{"formula": "Ti2Ta2Ir", "sg": "I4/mmm", "case": "iridium-193 Mössbauer spectra", "xc": "r²SCAN", "ΔE_Q(Ir) [mm/s]": -3.68, "EFG V_zz (Ir) [×10²¹ V/m²]": -23.9, "Ir-site field-gradient asymmetry parameter": 0.00}
{"formula": "8H-zinc sulfide", "case": "holes", "xc": "HSE06 + SOC", "300 K Seebeck coefficient when doped to 1e+18 carriers per cubic centimeter [μV K⁻¹]": 544, "300 K Seebeck coefficient when doped to 1e+19 carriers per cubic centimeter [μV K⁻¹]": 348, "300 K Seebeck coefficient when doped to 1e+20 carriers per cubic centimeter [μV K⁻¹]": 172, "300 K Seebeck coefficient when doped to 1e+21 carriers per cubic centimeter [μV K⁻¹]": 65}
{"formula": "Al4CON2", "sg": "I-42m", "xc": "r²SCAN", "remark": "signs depend on the cell's orientation", "r41 [pm/V]": -0.64, "r63 [pm/V]": -0.62}
{"formula": "YFe4Ge2", "sg": "P42/mnm", "xc": "r²SCAN + SOC", "orbital magnetic moment of yttrium with spins along c [μ_B]": -0.015, "orbital magnetic moment of iron with spins along c [μ_B]": 0.062, "orbital contribution to the Y magnetic moment with spins oriented along the a axis [μ_B]": -0.015, "orbital contribution to the Fe magnetic moment with spins oriented along the a axis [μ_B]": 0.067}
{"formula": "Rb2HgNpCl6", "sg": "R3", "xc": "r²SCAN+U", "EFG V_zz (Hg) [×10²¹ V/m²]": 1.02, "Hg-site field-gradient asymmetry parameter": 0.00, "magnitude of e²qQ/h at the Hg site [MHz]": 9.58, "highest nuclear quadrupole resonance frequency of mercury [MHz]": 4.79}
{"formula": "Mg2Er on GaN(000-1)", "xc": "r²SCAN", "interface energy E_int [J/m^2]": -0.63}
{"formula": "Fe2Co5Ir", "sg": "I4/mmm", "case": "iridium-193 Mössbauer spectra", "xc": "r²SCAN", "ΔE_Q(Ir) [mm/s]": 0.00, "EFG V_zz (Ir) [×10²¹ V/m²]": -0.025, "Ir-site field-gradient asymmetry parameter": 0.00}
{"formula": "CsEu2F7", "sg": "C2/m", "xc": "r²SCAN", "average net Bader charge per Cs atom [e]": 0.94, "average net Bader charge per Eu atom [e]": 2.32, "average net Bader charge per F atom [e]": -0.80}
{"formula": "K4V2S7", "sg": "C2/m", "xc": "r²SCAN+rVV10 shifted to the HSE06 gap", "direct contribution to the absorption coefficient at 589 nm [per μm]": 10}
{"formula": "CoIr3", "sg": "Pmmm", "xc": "r²SCAN + SOC", "magnetic anisotropy constant K [MJ/m³]": 0.92, "E_MAE [meV per magnetic atom]": 0.31}
{"formula": "Ba2Ca2BiSbSe", "sg": "I4mm", "xc": "r²SCAN+rVV10 and r²SCAN", "polaronic hole mass [m0]": 0.94}
{"formula": "CaCoC2", "sg": "Amm2", "xc": "r²SCAN", "average net Bader charge per Ca atom [e]": 1.45, "average net Bader charge per Co atom [e]": 0.32, "average net Bader charge per C atom [e]": -0.89}
{"formula": "AgCuNiF6", "sg": "P-31c", "xc": "r²SCAN+U shifted to the HSE06 gap", "direct contribution to the absorption coefficient at 589 nm [per μm]": 0.00, "ideal PCE at 0.5 μm absorber thickness (direct transitions only) [%]": 29.2}
{"formula": "Zr5Fe4Ir", "sg": "P4/mmm", "case": "iridium-193 Mössbauer spectra", "xc": "r²SCAN", "ΔE_Q(Ir) [mm/s]": -1.99, "EFG V_zz (Ir) [×10²¹ V/m²]": -12.9, "Ir-site field-gradient asymmetry parameter": 0.00}
{"formula": "RaAu2F12", "sg": "P-4m2", "xc": "r²SCAN+rVV10", "EFG V_zz (Au) [×10²¹ V/m²]": -3.50, "Au-site field-gradient asymmetry parameter": 0.46, "magnitude of e²qQ/h at the Au site [MHz]": 46.3, "highest nuclear quadrupole resonance frequency of gold [MHz]": 24.0}
{"formula": "YFe2SiB", "sg": "I4mm", "xc": "r²SCAN", "Weiss temperature [K]": 188, "speed of the fastest magnons [km s⁻¹]": 30, "spin-wave velocity along the slowest direction [km s⁻¹]": 24}
{"formula": "BeS", "sg": "P63mc", "case": "electrons", "xc": "r²SCAN + SOC", "maximum PF/τ at 300 K [×10¹⁰ W/(m K² s)]": 6.6, "maximum PF/τ at 600 K [×10¹⁰ W/(m K² s)]": 15}
{"formula": "Ni4IrPt4", "sg": "I4/mmm", "xc": "r²SCAN", "magnitude of e²qQ/h at the Ir site [MHz]": 264, "highest nuclear quadrupole resonance frequency of iridium [MHz]": 132, "EFG V_zz (Pt) [×10²¹ V/m²]": 2.78, "Pt-site field-gradient asymmetry parameter": 0.29}
{"formula": "MnP2S8", "sg": "P-1", "xc": "r²SCAN+rVV10 shifted to the HSE06 gap", "refractive index at 589 nm at 45° to the c axis": 2.66, "refractive index at 589 nm in a direction 39° from the b axis": 2.68, "refractive index at 589 nm in a direction 39° from the a axis": 3.79}
{"formula": "La2TiVS6", "sg": "P21/c", "xc": "r²SCAN + SOC", "orbital moment μ_L of Ti for spins parallel to [1 0 0.97] [μ_B]": -0.006, "orbital moment μ_L of V for spins parallel to [1 0 0.97] [μ_B]": -0.027, "orbital moment μ_L of Ti for spins parallel to [1 0 −0.02] [μ_B]": 0.001, "orbital moment μ_L of V for spins parallel to [1 0 −0.02] [μ_B]": -0.025}
{"formula": "Ba5Si2As", "sg": "I4/mcm", "xc": "r²SCAN", "plasma frequency ω_p [eV]": 0.22, "√⟨v_F²⟩ [×10⁵ m/s]": 2.36, "lowest Drude plasma frequency [eV]": 0.11, "max. plasma freq. [eV]": 0.26}
{"formula": "Ni14IrCu", "sg": "Amm2", "xc": "r²SCAN + SOC", "orbital contribution to the Ir magnetic moment with spins oriented along the a axis [μ_B]": 0.098, "orbital contribution to the Cu magnetic moment with spins oriented along the a axis [μ_B]": -0.004, "orbital moment μ_L of Ir for b-axis magnetisation [μ_B]": 0.073}
{"formula": "D019 Fe3Ga", "xc": "r²SCAN + SOC", "orbital magnetic moment of iron with spins along c [μ_B]": 0.052, "orbital contribution to the Fe magnetic moment with spins oriented along the a axis [μ_B]": 0.054}
{"formula": "EuPtIn4", "sg": "Cmcm", "xc": "r²SCAN", "EFG V_zz (Pt) [×10²¹ V/m²]": 5.72, "Pt-site field-gradient asymmetry parameter": 0.11}